Simulation summary

When Nb4NiPdS8 (space group P-1) is calculated with WC (remark: doubtful: it includes the strain energy of another functional's geometry), the enthalpy of formation is -1.05 eV per atom. When Mn2Ta2O7 (space group C2/m) is calculated with DFT-r2SCAN (remark: not the ground state), the enthalpy of formation is -2.66 eV per atom. We ran DFT-PBEsol on AgHg2InSSe3 (space group Cm, monoclinic) and found that its enthalpy of formation is -0.29 eV per atom. When Ti5Zn4Al (space group P4/mmm) is calculated with DFT-PBEsol, the enthalpy of formation is -0.26 eV per atom. When Mo2N4NbTi (space group P-6m2, hexagonal) is calculated with DFT-HSE06 (remark: doubtful: it includes the strain energy of another functional's geometry), the enthalpy of formation is -0.88 eV per atom. When Ti2Ni3Cu (space group P-3m1) is calculated with DFT-r2SCAN, the enthalpy of formation is -0.33 eV per atom. When PtRu3Zn (space group C2/c, monoclinic) is calculated with DFT-HSE06, the enthalpy of formation is 0.03 eV per atom. When LuHCl (space group R-3m) is calculated with r2SCAN+rVV10+SOC, the enthalpy of formation is -1.62 eV per atom. When Al4Se3SCl4 (space group P3m1) is calculated with rev-vdW-DF2, the enthalpy of formation is -1.29 eV per atom. When Ca2Mg3Y (space group P4/mmm, tetragonal) is calculated with DFT-HSE06 (remark: doubtful: it includes the strain energy of another functional's geometry), the enthalpy of formation is -0.09 eV per atom. We ran DFT-r2SCAN on LaNa2S3TeY (space group Pm, monoclinic) and found that its enthalpy of formation is -1.98 eV per atom. When Cu5NiPt4 (space group C2/m, monoclinic) is calculated with DFT-HSE06 (remark: doubtful: it includes the strain energy of another functional's geometry), the enthalpy of formation is -0.20 eV per atom. We ran PET-OMat-S (machine-learned potential) on Au2HfPd (space group Pmmn, orthorhombic) and found that its enthalpy of formation is -0.63 eV per atom. When MoS3TaTe (space group P2/m, monoclinic) is calculated with MS0 (remark: doubtful: it includes the strain energy of another functional's geometry), the enthalpy of formation is -0.75 eV per atom. We ran r2SCAN+D3(BJ) on a 2D sheet of MoSe2Te2W (space group Cm, monoclinic) (layer number N = 1) and found that its enthalpy of formation is -0.34 eV per atom. When Co4P2Zr (space group P4_2/mnm, tetragonal) is calculated with DFT-r2SCAN (remark: doubtful), the enthalpy of formation is -0.70 eV per atom.